DFT results

GGA-PBE gives NbSbO5 [Cc] an average volume per atom of 12.3 Å³ per atom. PET-MAD-S 1.6 (machine-learned potential) predicts that trigonal ordered In$_{0.5}$Al$_{0.5}$N [P3m1] (+3% uniaxial strain along [0001]) has an average volume per atom of 13.1 Å³ per atom. GGA-PBE predicts that orthorhombic ScFeRh [Imma] (+3% biaxial strain in the (001) plane, other dimensions held) (remark: doubtful) has an E$_{strained}$ − E$_{unstrained}$ of 23.13 meV per atom. GGA-PBEsol predicts that rhombohedral Mg$_{3}$Al$_{2}$O$_{6}$ [R3m] (+1.6% biaxial strain in the (0001) plane, other dimensions held) (remark: doubtful) has a direction-averaged hole mass m$_{h}$ (harmonic mean) of 2.432 m0. GGA-PBEsol gives Sn3GeSi2N8 [Pm] a cell length a of 8.247 Å, a b of 3.178 Å, a c lattice constant of 8.304 Å, a density of 5.193 g/cm3, a mean nearest-neighbour distance of 1.841 Å and a β (conventional cell) of 118.7 degrees. r²SCAN predicts that orthorhombic TlAlPAs [Pmm2] has a calculated energy band gap of 0.51 eV. GGA-PBEsol gives a sheet of SbOBr an electron affinity of 4.95 eV. RPBE predicts that NaCl-type lithium iodide has a calculated energy band gap of 4.29 eV. In experiments on LiI (Fm-3m), the band gap is 6.0 eV.